Simulation summary

IrSeF in P3m1 by r2SCAN+D3(BJ) => formation energy from the elements -0.9 eV per atom
MgCd2SSe2 in Imm2, No. 44 by r²SCAN => formation energy from the elements -1.0 eV per atom